SnGe3Si2N8 (Pm), +0.5% biaxial strain in the (001) plane; GGA-PBE; energy relative to the unstrained structure: 0.362 meV atom⁻¹; average of the two in-plane principal stresses (tension taken as positive): 1.375 GPa
KLaTi2O6 (I-42m), +2% uniaxial strain along [001], other dimensions held; PET-OMat-S (machine-learned potential); energy relative to the unstrained structure: 4.216 meV atom⁻¹; σ_uniaxial (tensile > 0): 5.407 GPa
Ge3SiO8 (R-3), -1.2% biaxial strain in the (0001) plane; GGA-PBEsol; energy relative to the unstrained structure: 4.941 meV atom⁻¹; average of the two in-plane principal stresses (tension taken as positive): -7.601 GPa
MgCo6Ge3Si3 (P-6m2), -2.4% biaxial strain in the (0001) plane; GGA-PBE (remark: doubtful); energy relative to the unstrained structure: 18.00 meV atom⁻¹
La2Au3Sb (Pmm2), +1% biaxial strain in the (001) plane; PET-MAD-S 1.6 (machine-learned potential); energy relative to the unstrained structure: 1.253 meV atom⁻¹; average of the two in-plane principal stresses (tension taken as positive): 0.771 GPa
Al3NPAs (P3m1), -1.6% biaxial strain in the (0001) plane; GGA-PBE; energy relative to the unstrained structure: 5.137 meV atom⁻¹; average of the two in-plane principal stresses (tension taken as positive): -2.753 GPa
SnGeC14 (P-4m2), -1% biaxial strain in the (001) plane; GFN1-xTB (tight binding); energy relative to the unstrained structure: 3.073 meV atom⁻¹; average of the two in-plane principal stresses (tension taken as positive): -6.797 GPa
In2Ga3AlN6 (Pm), -1.5% biaxial strain in the (001) plane; GFN1-xTB (tight binding); energy relative to the unstrained structure: 3.527 meV atom⁻¹; average of the two in-plane principal stresses (tension taken as positive): -2.716 GPa
GaAl2PAs2 (I-4m2), +3% biaxial strain in the (001) plane, other dimensions held; GGA-PBE; energy relative to the unstrained structure: 18.85 meV atom⁻¹; average of the two in-plane principal stresses (tension taken as positive): 4.235 GPa
Hg3Zn2Se2Te3 (R3m), +2.4% uniaxial strain along [11-20], other dimensions held; Stillinger-Weber (force field); energy relative to the unstrained structure: 3.820 meV atom⁻¹; σ_uniaxial (tensile > 0): 1.779 GPa
SiGe (Pmma), +1.2% uniaxial strain along [001]; Tersoff (force field); energy relative to the unstrained structure: 1.000 meV atom⁻¹; σ_uniaxial (tensile > 0): 1.260 GPa
BaPbZr2O6 (Pmm2), +1.5% biaxial strain in the (100) plane; GGA-PBEsol; energy relative to the unstrained structure: 5.120 meV atom⁻¹; average of the two in-plane principal stresses (tension taken as positive): 3.758 GPa
KF (Fm-3m), +1% uniaxial strain along [001]; r2SCAN+D3(BJ)-ATM; energy relative to the unstrained structure: 0.434 meV atom⁻¹; σ_uniaxial (tensile > 0): 0.731 GPa
ZnGeAs2 (R3m), +1.8% shear strain between [1-100] and [0001]; GGA-PBEsol; energy relative to the unstrained structure: 0.639 meV atom⁻¹; shearing stress: 0.511 GPa
C15 MgZn2, -2% biaxial strain in the (001) plane; PET-OMAD-S (machine-learned potential); energy relative to the unstrained structure: 4.211 meV atom⁻¹; average of the two in-plane principal stresses (tension taken as positive): -2.175 GPa
SrPbHfTiO6 (Pmm2), -3.6% uniaxial strain along [100], other dimensions held; PET-MAD-S 1.6 (machine-learned potential); energy relative to the unstrained structure: 16.17 meV atom⁻¹; σ_uniaxial (tensile > 0): -11.15 GPa
Co2Ag3Cu (P2/m), +2.25% shear strain between [100] and [010]; EAM (force field); energy relative to the unstrained structure: 1.255 meV atom⁻¹; shearing stress: 1.225 GPa
Sn3GeTe3Se (R3m), -1% biaxial strain in the (0001) plane; GGA-PBEsol; energy relative to the unstrained structure: 1.174 meV atom⁻¹; average of the two in-plane principal stresses (tension taken as positive): -0.613 GPa
GeSi2N4 (P21/m), +0.8% uniaxial strain along [010]; PET-OMat-S+D3(BJ) (machine-learned potential); energy relative to the unstrained structure: 0.939 meV atom⁻¹; σ_uniaxial (tensile > 0): 3.406 GPa
Fe6Co2PtNi3 (Pm), +2.4% biaxial strain in the (001) plane; SevenNet-0 (machine-learned potential); energy relative to the unstrained structure: 5.809 meV atom⁻¹; average of the two in-plane principal stresses (tension taken as positive): 3.128 GPa
InScNP (P3m1), +1.5% biaxial strain in the (0001) plane; PET-OMAD-S (machine-learned potential); energy relative to the unstrained structure: 4.375 meV atom⁻¹; average of the two in-plane principal stresses (tension taken as positive): 2.407 GPa
TiTaNb2N4 (P3m1), +3% biaxial strain in the (0001) plane, other dimensions held; PET-MAD-S 1.6 (machine-learned potential); energy relative to the unstrained structure: 35.82 meV atom⁻¹; average of the two in-plane principal stresses (tension taken as positive): 17.68 GPa
VWO5 (Pmm2), +3% biaxial strain in the (001) plane; PET-OMat-S (machine-learned potential); energy relative to the unstrained structure: 27.80 meV atom⁻¹; average of the two in-plane principal stresses (tension taken as positive): 10.37 GPa
Y2CoAgBi2 (R3m), +2% biaxial strain in the (0001) plane; MACE-MPA-0 (machine-learned potential); energy relative to the unstrained structure: 5.914 meV atom⁻¹; average of the two in-plane principal stresses (tension taken as positive): 1.814 GPa
Cs (Im-3m), -2.4% uniaxial strain along [001], other dimensions held; PET-OMAD-S (machine-learned potential); energy relative to the unstrained structure: 1.160 meV atom⁻¹; σ_uniaxial (tensile > 0): 0.049 GPa
rhombohedral BaTiO3, +3% uniaxial strain along [0001], other dimensions held; SevenNet-0 (machine-learned potential); energy relative to the unstrained structure: 6.204 meV atom⁻¹; σ_uniaxial (tensile > 0): 4.678 GPa
CoNi3GeSi3 (Pm), +6.75% shear strain between [100] and [010]; MACE-MPA-0 (machine-learned potential); energy relative to the unstrained structure: 21.40 meV atom⁻¹; shearing stress: 8.174 GPa
TiWO5 (Pmn21), +1% biaxial strain in the (001) plane; GGA-PBE; energy relative to the unstrained structure: 1.743 meV atom⁻¹; average of the two in-plane principal stresses (tension taken as positive): 2.001 GPa
Tl5Bi3 (I4/mcm), +1.5% uniaxial strain along [100], other dimensions held; CHGNet 0.3.0 (machine-learned potential); energy relative to the unstrained structure: 0.460 meV atom⁻¹; σ_uniaxial (tensile > 0): 0.265 GPa
Si3C5, atomically thin sheet, +0.8% biaxial strain in its plane; GGA-PBE; energy relative to the unstrained structure: 2.131 meV atom⁻¹; mean in-plane 2D stress (positive = tensile): 2.194 N/m
GaVO4 (Pmc21), -3% biaxial strain in the (001) plane, other dimensions held; PET-MAD-S 1.6 (machine-learned potential); energy relative to the unstrained structure: 20.98 meV atom⁻¹; average of the two in-plane principal stresses (tension taken as positive): -11.28 GPa
AgAlSSe (R3m), +3% biaxial strain in the (0001) plane; GGA-PBEsol; energy relative to the unstrained structure: 13.39 meV atom⁻¹; average of the two in-plane principal stresses (tension taken as positive): 3.231 GPa